r2SCAN+rVV10 run on Pt_3 supported on non-terminated Si(100) with a p(2×2) buckled-dimer structure, lowest-energy structure found, surface reactions included (remark: it reacts with the surface, and a lower structure may well be missing) finished: shortest Pt-Pt bond length in the cluster = 2.80 Å, shortest distance to a surface Si atom = 2.31 Å, cluster net charge from Bader analysis = -3.77 e, net Hirshfeld spin moment of the cluster = 0.0 Bohr magnetons, adhesion energy relative to the free cluster frozen in its supported geometry (positive = bound) = 15.17 eV
r2SCAN+rVV10 run on cluster of 5 Pt atoms on TiN(111) where the next N layer is replaced in full by NH, most favorable stacked or standing-up configuration (remark: an idealized termination) finished: shortest Pt-Pt bond length in the cluster = 2.44 Å, shortest distance to a surface H atom = 2.07 Å, cluster net charge from Bader analysis = -0.22 e, net Hirshfeld spin moment of the cluster = 0.0 Bohr magnetons, adhesion energy relative to the free cluster frozen in its supported geometry (positive = bound) = 4.69 eV
r2SCAN+rVV10 run on 2-atom platinum cluster on the (0001) surface of ruthenium, most favorable stacked or standing-up configuration finished: shortest Pt-Pt bond length in the cluster = 2.31 Å, shortest distance to a surface Ru atom = 2.49 Å, cluster net charge from Bader analysis = -0.51 e, net Hirshfeld spin moment of the cluster = 0.0 Bohr magnetons, adhesion energy relative to the free cluster frozen in its supported geometry (positive = bound) = 4.85 eV